Computed values

## Cr4N (space group Fdd2)
PET-OMat-S (machine-learned potential) results
atomic volume: 10.5 Å^3/atom

## Pb3CdS4 (space group Imm2), In replacing Pb (InPb) (5-fold site), 1 in 9
rVV10 results
ΔE_sub: 0.47 eV

## ordered Ga0.5Al0.5Sb (space group Pca2_1), Si replacing Ga (SiGa), 1 in 8
PBEsol results
calculated HOMO-LUMO gap: 0.000 eV

## Ti3Nb3C2 (space group Pmm2)
MS0 results
remark: doubtful: it includes the strain energy of another functional's geometry
E_f: -0.35 eV per atom

## NdTe (neodymium monotelluride), (001)-oriented slab, about 10 Å thick, with Mn for the outermost Nd
PBEsol results
net magnetization: 2.18 μB per atom

## (110) TlTaF6 surface (space group Fm-3m), 10.0 Å film
SevenNet-l3i5 (machine-learned potential) results
surface energy per unit area: 0.22 J/m2

## (11-20) Sc4SnC2Se surface (space group P-6m2), 6.8 Å film
r2SCAN results
DOS near EF (about ±0.2 eV): 0.191 states/eV per atom

## (110) Sr2MgSn surface (space group Fm-3m), 11.3 Å film
r2SCAN results
electron work function: 2.85 eV

## Zr6PtGe2 (space group P31m), neutral Zr vacancy (VZr) (4-fold site), 27-atom cell, from the pure elements
rev-vdW-DF2 results
remark: doubtful: it includes the strain energy of another functional's geometry
E_f: 2.46 eV

## CsMnBr3 (cesium manganese bromide) (space group P6_3/mmc), neutral Cs vacancy (VCs), 30-atom cell
N12 results
remark: not the ground state
calculated largest Eg near the Fermi energy: 0.592 eV
calculated HOMO-LUMO gap: 0.000 eV

## W3Se2Te4 (space group P-6m2), I replacing Se (ISe), 1 in 8
rVV10 results
remark: doubtful
calculated largest Eg near the Fermi energy: 0.309 eV

## Fe3Pt5 (space group C2/c), Co replacing Fe (CoFe) (next to 4 Fe and 8 Pt), 1 in 12
PBEsol results
DOS near EF (about ±0.4 eV): 0.868 states/eV per atom
spin polarisation near the Fermi level: -38.25 %
total magnetization of the cell: 42.88 Bohr magnetons
largest local spin magnetic moment μ_spin: 3.093 Bohr magnetons

## (110) Sc2FeAg surface (space group P4/mmm), 6.6 Å film
rMS-RPBEl results
remark: doubtful
electron work function: 3.63 eV

## CaLa4Y (space group P4/mmm), (110) surface, 10.4 Å film
HSEsol results
remark: doubtful: it includes the strain energy of another functional's geometry
surface energy per unit area: 0.78 J/m2

## Na2MoCl4F2 (space group C2/m)
TM results
DOS near EF (about ±0.4 eV): 0.258 states/eV per atom
spin polarisation near the Fermi level: 99.45 %
largest local spin magnetic moment μ_spin: 1.645 Bohr magnetons

## Pt5S5Se3Te2 (space group P3m1), neutral Se-on-Te antisite defect (SeTe) (site 2 of 2), 45-atom cell
HSE06+D3(BJ) results
DOS near EF (about ±0.4 eV): 0.174 states/eV per atom

## Zn3Al2O6 (space group R3m), neutral Al self-interstitial (Al_i), 44-atom cell
r2SCAN results
largest host-atom relaxation distance: 1.116 Å

## W4MoS7Se3 (space group Cm), neutral W interstitial, 30-atom cell, from the pure elements
HSE06 results
remark: doubtful: it includes the strain energy of another functional's geometry
E_f: 4.76 eV

## Ta4GaTe2Se2S4 (space group Imm2)
r2SCAN results
mean nearest-neighbour distance of Se: 2.410 Å

## KAu3Sn3 (space group Pmmn), (100) surface, 9.3 Å film
PET-OMAD-S (machine-learned potential) results
surface energy per unit area: 0.54 J/m2

## (11-20) Cu2HfP2 surface (space group P-3m1), 9.4 Å film
vdW-DF2 results
remark: doubtful: it includes the strain energy of another functional's geometry
surface energy per unit area: 0.96 J/m2

## K2CN2 (potassium cyanamide) (space group C2/m), (100) face, 8.1 Å film
r²SCAN+D3(BJ) results
electron affinity χ: 0.88 eV

## Ca2ZnO3 (space group Cmc21)
EV93 results
electron effective mass: 0.46 m_0

## HfSnS2Te2 (space group P3m1), Cl replacing Te (ClTe) (site 4 of 4), 1 in 12
LDA results
remark: doubtful: it includes the strain energy of another functional's geometry
ΔE_sub: -1.71 eV